DFT results

r2SCAN+rVV10 on rescaled r2SCAN geometries gives H interstitial migration in VN (vanadium(III) nitride) (P$\bar{6}$m2, No. 187) (remark: not checked against measurements) a classical energy barrier to three-dimensional migration (no ZPE) of 1.85 eV and a 3D diffusion barrier with r2SCAN zero-point correction of 1.87 eV.
r2SCAN+rVV10 on rescaled r2SCAN geometries predicts that H migration by the interstitial mechanism in Pd (Fm-3m) (remark: the same calculation in r2SCAN missed its lab check on activation energies; run without spin, though r2SCAN would give the crystal moments) has a classical energy barrier to three-dimensional migration (no ZPE) of 0.14 eV and a 3D diffusion barrier with r2SCAN zero-point correction of 0.25 eV.
RPBE on rescaled r2SCAN geometries predicts that N interstitial migration in Mo (molybdenum) (Im$\bar{3}$m, No. 229) (remark: the same calculation in r2SCAN missed its lab check on diffusivities) has a classical energy barrier to three-dimensional migration (no ZPE) of 0.75 eV and a 3D diffusion barrier with r2SCAN zero-point correction of 0.73 eV.
r2SCAN+rVV10 on rescaled r2SCAN geometries predicts that H interstitial migration in TaN (tantalum(III) nitride) (P$\bar{6}$2m, No. 189) (remark: not checked against measurements) has a classical energy barrier to three-dimensional migration (no ZPE) of 3.11 eV and a 3D diffusion barrier with r2SCAN zero-point correction of 3.16 eV.
RPBE on rescaled r2SCAN geometries predicts that H interstitial migration in Ta (elemental tantalum) (Im$\bar{3}$m, No. 229) (remark: the same calculation in r2SCAN missed its lab check on activation energies) has a classical energy barrier to three-dimensional migration (no ZPE) of 0.18 eV and a 3D diffusion barrier with r2SCAN zero-point correction of 0.14 eV.
r2SCAN+rVV10 on rescaled r2SCAN geometries gives N interstitial migration in Ti (titanium) (P6$_3$/mmc, No. 194) (remark: the same calculation in r2SCAN missed its lab check on diffusivities) a classical energy barrier to three-dimensional migration (no ZPE) of 2.53 eV and a 3D diffusion barrier with r2SCAN zero-point correction of 2.49 eV.
r2SCAN+rVV10 on rescaled r2SCAN geometries gives Cl interstitial migration in Ru (elemental ruthenium) (P6$_3$/mmc, No. 194) (remark: not checked against measurements; the small cell strains the interstitial, raising its energy; the small cell strains the saddle, raising its energy) a classical energy barrier to three-dimensional migration (no ZPE) of 0.91 eV and a 3D diffusion barrier with r2SCAN zero-point correction of 0.90 eV.
RPBE on rescaled r2SCAN geometries gives H interstitial migration in TiC (titanium(IV) carbide) (Fm$\bar{3}$m, No. 225) (remark: not checked against measurements) a classical energy barrier to three-dimensional migration (no ZPE) of 0.50 eV and a 3D diffusion barrier with r2SCAN zero-point correction of 0.29 eV.